We ran HISS on an O dangling bond (backed by two Hf) near the interface of amorphous HfO2 on monolayer WSe2 (in the amorphous HfO2, 1.2 Å away from interface 2) (remark: one site in one model; one charge is only metastable; the same calculation in HSE06 missed its lab check) and found that its energy separation from the monolayer WSe2 VBM up to the (+1/-1) transition level is -0.31 eV and its energy separation from the monolayer WSe2 VBM up to the (0/-1) transition level is -0.64 eV.